Computed values

BaAs2 [Pc]
functional: r2SCAN+rVV10
magnetic moment per atom: 0.0 μB per atom

AgBa<sub>6</sub>O<sub>2</sub> [No. 12]
functional: HSE06
magnetic moment per atom: 0.0 μB per atom

Cu2MgSnSe4 [I-4]
functional: r2SCAN+rVV10
magnetic moment per atom: 0.0 μB per atom

CdAg<sub>2</sub>SiS<sub>4</sub> [No. 121]
functional: r2SCANh
magnetic moment per atom: 0.0 μB per atom